When NbMo5 [Cmmm] (+2% biaxial strain in the (001) plane, other dimensions held) is calculated with DFT-PBEsol, the average distance from each atom to its closest neighbor is 2.722 Å, the smallest first-neighbour distance of molybdenum is 2.706 Å and the first-shell Mo bond distance (max.) is 3.238 Å. When HfPtS₂Se₂ [P2/m] (lattice parameters set to TiPtS₂Se₂ values) is calculated with PBE+D3(BJ), the average distance from each atom to its closest neighbor is 2.478 Å and the average nearest-neighbor distance at the 6-coordinate Hf site is 2.595 Å. When GaAlO₃ [R3m] ((11-20) in-plane biaxial strain of +1.6%, no out-of-plane cell relaxation) is calculated with DFT-PBEsol, the average distance from each atom to its closest neighbor is 1.909 Å, the smallest first-neighbour distance of oxygen is 1.789 Å and the first-shell O bond distance (max.) is 2.078 Å. We ran PBE+D3(BJ) on ZrPtS₄ [P2/m] (-4.5% [010] uniaxial strain, lateral dimensions fixed) and found that its average distance from each atom to its closest neighbor is 2.436 Å, its smallest first-neighbour distance of platinum is 2.399 Å and its first-shell Pt bond distance (max.) is 2.444 Å.